Calculated properties

When Fe_{Ga}-Li_{i} in GaN (charge 0, spin 2, about Cs symmetry, nucleus: Ga with 4 N at 1.91 to 1.96 Å, 3.15 Å from the atom with the most spin, mean of 2 alike) is calculated with DFT-HSE06, the quadrupole coupling eQVzz/h of ⁶⁹Ga is -8.63 MHz, the field-gradient asymmetry η is 0.28, the net spin on the atom (in its Voronoi cell) is 0.007 electrons, the net s spin on the atom (in its PAW sphere) is 0.002 electrons, the net p spin on the atom (in its PAW sphere) is 0.004 electrons and the net d spin on the atom (in its PAW sphere) is 0.002 electrons.

We ran PBEsol on HSE06 geometries on Ag on Ga's site in beta-Ga2O3 (space group C2/m) (charge +1, spin 1/2, on the Ga site with 6 O at a mean 2.00 Å, about C1 symmetry, nucleus: Ga with 6 O at 1.93 to 2.04 Å, 4.97 Å from the atom with the most spin) and found that its quadrupole coupling eQVzz/h of ⁶⁹Ga is 10.3 MHz and its net spin on the atom (in its Voronoi cell) is -0.001 electrons.

We ran PBEsol on HSE06 geometries on Al on Ti's site next to Ga on Ti's site in rutile TiO2 (space group P42/mnm) (charge -1, spin 1/2, about C1 symmetry, nucleus: Ga with 6 O at 1.94 to 2.06 Å, part of the defect, 2.06 Å from the atom with the most spin) (remark: this charge is never the stable one) and found that its quadrupole coupling eQVzz/h of ⁶⁹Ga is -8.78 MHz and its net spin on the atom (in its Voronoi cell) is -0.005 electrons.